{"formula": "PbO", "case": "two-dimensional structure, +2% uniaxial strain along a shortest lattice vector", "xc": "LAK", "remark": "doubtful: the cell isn't fully relaxed", "IP [eV]": 4.72}
{"formula": "W2SSe3", "case": "two-dimensional structure, +1% uniaxial strain in its plane, at right angles to a shortest lattice vector", "xc": "PW91", "remark": "doubtful", "IP [eV]": 5.18}
{"formula": "WSe2", "case": "sheet", "xc": "DFT (PBE)", "IP [eV]": 5.18}
{"formula": "Ge2SSe", "case": "two-dimensional structure", "xc": "DFT (PBE)", "IP [eV]": 4.68}
{"formula": "GeSSe", "case": "two-dimensional structure, +1.5% biaxial strain in its plane", "xc": "PBE+D3(BJ)", "remark": "doubtful", "IP [eV]": 6.13}
{"formula": "Bi2ScIn3Sb2Te12", "case": "two-dimensional structure, +3% biaxial strain in its plane", "xc": "DFT (PBE)", "IP [eV]": 5.28}
{"formula": "HfSSe", "case": "sheet", "xc": "DFT (PBE)", "IP [eV]": 5.82}
{"formula": "MoTe2", "case": "sheet", "xc": "DFT (PBE)", "IP [eV]": 4.89}
{"formula": "MoSeTe", "case": "two-dimensional structure, +1.2% uniaxial strain in its plane, at right angles to a shortest lattice vector", "xc": "DFT (PBE)", "IP [eV]": 5.04}
{"formula": "BiAsSeTe2", "case": "two-dimensional structure", "xc": "WC", "IP [eV]": 5.14}
{"formula": "Sb2Te3", "case": "two-dimensional structure, -1.5% biaxial strain in its plane", "xc": "DFT (PBEsol)", "IP [eV]": 4.77}
{"formula": "CdO", "case": "two-dimensional structure, -2.4% biaxial strain in its plane", "xc": "HSE06 hybrid DFT", "IP [eV]": 4.54}
{"formula": "BiSbS3", "case": "two-dimensional structure", "xc": "DFT (PBE)", "remark": "doubtful", "IP [eV]": 6.10}
{"formula": "AuBr", "case": "two-dimensional structure", "xc": "r2SCAN meta-GGA", "IP [eV]": 5.64}
{"formula": "InS", "case": "sheet", "xc": "PBE+D4", "IP [eV]": 6.55}
{"formula": "ScGeBiSe4", "case": "sheet", "xc": "r2SCAN meta-GGA", "remark": "doubtful", "IP [eV]": 6.56}